Formula & Case & Method & Remark & Result \\
\hline
isolated neutral Tc–Ba diatomic system & lowest-lying state found, measured from the free-atom dissociation limit & scalar-relativistic LDA & not checked against measurements & two-body interaction energy at 0.35 Å separation 8901.4 eV; two-body interaction energy at 0.4 Å separation 6139.6 eV; two-body interaction energy at 0.45 Å separation 4426.2 eV; two-body interaction energy at 0.5 Å separation 3277.9 eV; two-body interaction energy at 0.6 Å separation 1857.3 eV; two-body interaction energy at 0.7 Å separation 1070.3 eV \\
an isolated pair of neutral Cl and W atoms & lowest electronic state found, relative to the separate atoms & scalar-relativistic MP2 & not checked against measurements & two-body interaction energy at 0.4 Å separation 3394.9 eV; two-body interaction energy at 0.45 Å separation 2388.4 eV; two-body interaction energy at 0.5 Å separation 1710.2 eV; two-body interaction energy at 0.6 Å separation 937.2 eV; two-body interaction energy at 0.7 Å separation 553.2 eV; two-body interaction energy at 0.8 Å separation 337.5 eV \\
isolated neutral Ga–Rb diatomic system & lowest-lying state found, measured from the free-atom dissociation limit & scalar-relativistic CCSD(T) & not checked against measurements & two-body interaction energy at 1.5 Å separation 20.69 eV; two-body interaction energy at 1.6 Å separation 14.70 eV; two-body interaction energy at 1.8 Å separation 7.635 eV; two-body interaction energy at 2 Å separation 4.006 eV; two-body interaction energy at 2.2 Å separation 2.019 eV; two-body interaction energy at 2.4 Å separation 0.912 eV \\
isolated neutral P–Ta diatomic system & lowest-lying state found, measured from the free-atom dissociation limit & scalar-relativistic PBE0 & not checked against measurements; lacks spin-orbit coupling, which matters here & two-body interaction energy at 1.5 Å separation 10.35 eV; two-body interaction energy at 1.6 Å separation 4.433 eV; two-body interaction energy at 1.8 Å separation -1.890 eV; two-body interaction energy at 2 Å separation -4.031 eV \\
an isolated pair of neutral Zn and As atoms & lowest electronic state found, relative to the separate atoms & scalar-relativistic r²SCAN & not checked against measurements & two-body interaction energy at 2 Å separation 0.345 eV; two-body interaction energy at 2.2 Å separation -0.213 eV; two-body interaction energy at 2.4 Å separation -0.470 eV \\
isolated neutral Y–Zr diatomic system & lowest-lying state found, measured from the free-atom dissociation limit & scalar-relativistic Hartree-Fock & not checked against measurements & two-body interaction energy at 0.3 Å separation 9673.3 eV; two-body interaction energy at 0.35 Å separation 6473.2 eV; two-body interaction energy at 0.4 Å separation 4566.5 eV; two-body interaction energy at 0.45 Å separation 3310.8 eV; two-body interaction energy at 0.5 Å separation 2361.3 eV; two-body interaction energy at 0.6 Å separation 1295.0 eV \\
isolated neutral Ar–Tl diatomic system & lowest-lying state found, measured from the free-atom dissociation limit & scalar-relativistic PBE0 & not checked against measurements & two-body interaction energy at 0.7 Å separation 694.1 eV; two-body interaction energy at 0.8 Å separation 420.8 eV; two-body interaction energy at 0.9 Å separation 264.4 eV \\
an isolated pair of neutral S and Ar atoms & lowest electronic state found, relative to the separate atoms & scalar-relativistic PBE0 & not checked against measurements & two-body interaction energy at 2.8 Å separation 0.169 eV; two-body interaction energy at 3 Å separation 0.074 eV; two-body interaction energy at 3.25 Å separation 0.022 eV \\
isolated neutral He–N diatomic system & lowest-lying state found, measured from the free-atom dissociation limit & scalar-relativistic MP2 & not checked against measurements & two-body interaction energy at 0.25 Å separation 264.5 eV; two-body interaction energy at 0.3 Å separation 176.8 eV; two-body interaction energy at 0.35 Å separation 120.5 eV; two-body interaction energy at 0.4 Å separation 83.32 eV; two-body interaction energy at 0.45 Å separation 58.37 eV; two-body interaction energy at 0.5 Å separation 41.41 eV \\
an isolated pair of neutral Re and Pb atoms & lowest electronic state found, relative to the separate atoms & scalar-relativistic r²SCAN & not checked against measurements; lacks spin-orbit coupling, which matters here & two-body interaction energy at 2 Å separation 2.659 eV; two-body interaction energy at 2.2 Å separation -0.865 eV; two-body interaction energy at 2.4 Å separation -2.153 eV \\
isolated neutral B–C diatomic system & lowest-lying state found, measured from the free-atom dissociation limit & scalar-relativistic LDA & not checked against measurements & two-body interaction energy at 1.2 Å separation -3.746 eV \\
isolated neutral Se–Cs diatomic system & lowest-lying state found, measured from the free-atom dissociation limit & scalar-relativistic PBE0 & not checked against measurements & two-body interaction energy at 2.2 Å separation 0.388 eV; two-body interaction energy at 2.4 Å separation -1.295 eV; two-body interaction energy at 2.6 Å separation -2.106 eV \\
isolated neutral Cs–Bi diatomic system & lowest-lying state found, measured from the free-atom dissociation limit & scalar-relativistic ωB97M-V & not checked against measurements; lacks spin-orbit coupling, which matters here & two-body interaction energy at 2 Å separation 10.31 eV; two-body interaction energy at 2.2 Å separation 4.737 eV; two-body interaction energy at 2.4 Å separation 1.975 eV; two-body interaction energy at 2.6 Å separation 0.658 eV; two-body interaction energy at 2.8 Å separation -0.156 eV; two-body interaction energy at 3 Å separation -0.734 eV \\
isolated neutral Zn–Os diatomic system & lowest-lying state found, measured from the free-atom dissociation limit & scalar-relativistic PBE0 & not checked against measurements & two-body interaction energy at 0.8 Å separation 446.2 eV; two-body interaction energy at 0.9 Å separation 267.1 eV \\
isolated neutral Se–Rh diatomic system & lowest-lying state found, measured from the free-atom dissociation limit & scalar-relativistic CCSD(T) & not checked against measurements & two-body interaction energy at 1 Å separation 172.1 eV; two-body interaction energy at 1.1 Å separation 105.1 eV; two-body interaction energy at 1.2 Å separation 63.99 eV; two-body interaction energy at 1.3 Å separation 38.61 eV; two-body interaction energy at 1.4 Å separation 22.57 eV; two-body interaction energy at 1.5 Å separation 12.43 eV \\
isolated neutral Cu–Pt diatomic system & lowest-lying state found, measured from the free-atom dissociation limit & scalar-relativistic MP2 & not checked against measurements; lacks spin-orbit coupling, which matters here & two-body interaction energy at 2 Å separation -1.723 eV; two-body interaction energy at 2.2 Å separation -2.553 eV \\
isolated neutral Si–Os diatomic system & lowest-lying state found, measured from the free-atom dissociation limit & scalar-relativistic LDA & not checked against measurements; lacks spin-orbit coupling, which matters here & two-body interaction energy at 0.9 Å separation 182.1 eV; two-body interaction energy at 1 Å separation 111.7 eV; two-body interaction energy at 1.1 Å separation 68.33 eV; two-body interaction energy at 1.2 Å separation 41.47 eV; two-body interaction energy at 1.3 Å separation 24.73 eV; two-body interaction energy at 1.4 Å separation 13.59 eV \\
isolated neutral Ne–Tc diatomic system & lowest-lying state found, measured from the free-atom dissociation limit & scalar-relativistic MP2 & not checked against measurements & two-body interaction energy at 2.2 Å separation 0.848 eV; two-body interaction energy at 2.4 Å separation 0.505 eV; two-body interaction energy at 2.6 Å separation 0.307 eV; two-body interaction energy at 2.8 Å separation 0.185 eV \\
isolated neutral O–Bi diatomic system & lowest-lying state found, measured from the free-atom dissociation limit & scalar-relativistic Hartree-Fock & not checked against measurements & two-body interaction energy at 0.2 Å separation 10450.6 eV; two-body interaction energy at 0.25 Å separation 6509.1 eV; two-body interaction energy at 0.3 Å separation 4214.7 eV; two-body interaction energy at 0.35 Å separation 2852.9 eV; two-body interaction energy at 0.4 Å separation 2008.7 eV; two-body interaction energy at 0.45 Å separation 1453.9 eV \\
isolated neutral F–K diatomic system & lowest-lying state found, measured from the free-atom dissociation limit & scalar-relativistic CCSD(T) & not checked against measurements & two-body interaction energy at 1.5 Å separation 0.696 eV; two-body interaction energy at 1.6 Å separation -1.483 eV; two-body interaction energy at 1.8 Å separation -3.918 eV \\
isolated neutral N–Al diatomic system & lowest-lying state found, measured from the free-atom dissociation limit & scalar-relativistic ωB97M-V & not checked against measurements & two-body interaction energy at 0.7 Å separation 88.73 eV; two-body interaction energy at 0.8 Å separation 57.07 eV; two-body interaction energy at 0.9 Å separation 37.01 eV; two-body interaction energy at 1 Å separation 23.02 eV; two-body interaction energy at 1.1 Å separation 13.21 eV; two-body interaction energy at 1.2 Å separation 6.593 eV \\
isolated neutral Be–Sn diatomic system & lowest-lying state found, measured from the free-atom dissociation limit & scalar-relativistic ωB97M-V & not checked against measurements & two-body interaction energy at 0.9 Å separation 65.26 eV; two-body interaction energy at 1 Å separation 43.17 eV; two-body interaction energy at 1.1 Å separation 29.37 eV; two-body interaction energy at 1.2 Å separation 20.33 eV; two-body interaction energy at 1.3 Å separation 14.17 eV; two-body interaction energy at 1.4 Å separation 9.844 eV \\
isolated neutral C–Y diatomic system & lowest-lying state found, measured from the free-atom dissociation limit & scalar-relativistic Hartree-Fock & not checked against measurements & two-body interaction energy at 0.125 Å separation 10897.7 eV; two-body interaction energy at 0.15 Å separation 7861.3 eV; two-body interaction energy at 0.2 Å separation 4576.0 eV; two-body interaction energy at 0.25 Å separation 2973.4 eV; two-body interaction energy at 0.3 Å separation 2006.7 eV; two-body interaction energy at 0.35 Å separation 1378.9 eV \\
an isolated pair of neutral I and Ta atoms & lowest electronic state found, relative to the separate atoms & scalar-relativistic CCSD(T) & not checked against measurements & two-body interaction energy at 0.6 Å separation 2252.3 eV; two-body interaction energy at 0.7 Å separation 1287.8 eV; two-body interaction energy at 0.8 Å separation 762.0 eV; two-body interaction energy at 0.9 Å separation 472.1 eV; two-body interaction energy at 1 Å separation 303.5 eV \\
isolated neutral P–I diatomic system & lowest-lying state found, measured from the free-atom dissociation limit & scalar-relativistic r²SCAN & not checked against measurements & two-body interaction energy at 2 Å separation -1.006 eV; two-body interaction energy at 2.2 Å separation -2.373 eV \\
isolated neutral Ge–W diatomic system & lowest-lying state found, measured from the free-atom dissociation limit & scalar-relativistic r²SCAN & not checked against measurements; lacks spin-orbit coupling, which matters here & two-body interaction energy at 1.6 Å separation 9.742 eV; two-body interaction energy at 1.8 Å separation 1.850 eV; two-body interaction energy at 2 Å separation -1.238 eV; two-body interaction energy at 2.2 Å separation -2.406 eV \\
isolated neutral Si–Co diatomic system & lowest-lying state found, measured from the free-atom dissociation limit & scalar-relativistic PBE0 & not checked against measurements & two-body interaction energy at 1.1 Å separation 32.08 eV; two-body interaction energy at 1.2 Å separation 19.56 eV; two-body interaction energy at 1.3 Å separation 11.74 eV; two-body interaction energy at 1.4 Å separation 6.751 eV; two-body interaction energy at 1.5 Å separation 3.227 eV; two-body interaction energy at 1.6 Å separation 0.905 eV \\
an isolated pair of neutral Fe and As atoms & lowest electronic state found, relative to the separate atoms & scalar-relativistic PBE0 & not checked against measurements & two-body interaction energy at 0.6 Å separation 753.7 eV; two-body interaction energy at 0.7 Å separation 449.0 eV; two-body interaction energy at 0.8 Å separation 271.6 eV; two-body interaction energy at 0.9 Å separation 164.8 eV; two-body interaction energy at 1 Å separation 100.7 eV; two-body interaction energy at 1.1 Å separation 62.27 eV \\
an isolated pair of neutral Ag and Pt atoms & lowest electronic state found, relative to the separate atoms & scalar-relativistic PBE0 & not checked against measurements & two-body interaction energy at 0.9 Å separation 446.5 eV; two-body interaction energy at 1 Å separation 278.2 eV \\
isolated neutral He–Hg diatomic system & lowest-lying state found, measured from the free-atom dissociation limit & scalar-relativistic Hartree-Fock & not checked against measurements & two-body interaction energy at 0.35 Å separation 735.9 eV; two-body interaction energy at 0.4 Å separation 521.0 eV; two-body interaction energy at 0.45 Å separation 376.0 eV; two-body interaction energy at 0.5 Å separation 276.5 eV; two-body interaction energy at 0.6 Å separation 157.6 eV; two-body interaction energy at 0.7 Å separation 95.52 eV \\
isolated neutral Cl–As diatomic system & lowest-lying state found, measured from the free-atom dissociation limit & scalar-relativistic ωB97M-V & not checked against measurements & two-body interaction energy at 0.2 Å separation 10483.1 eV; two-body interaction energy at 0.25 Å separation 6445.6 eV; two-body interaction energy at 0.3 Å separation 4167.4 eV; two-body interaction energy at 0.35 Å separation 2836.1 eV; two-body interaction energy at 0.4 Å separation 2022.6 eV; two-body interaction energy at 0.45 Å separation 1493.1 eV \\
isolated neutral Co–Ge diatomic system & lowest-lying state found, measured from the free-atom dissociation limit & scalar-relativistic MP2 & not checked against measurements; far from CCSD(T), as second order isn't enough & two-body interaction energy at 1.2 Å separation 30.81 eV; two-body interaction energy at 1.3 Å separation 16.78 eV; two-body interaction energy at 1.4 Å separation 8.045 eV; two-body interaction energy at 1.5 Å separation 2.524 eV; two-body interaction energy at 1.6 Å separation -0.013 eV \\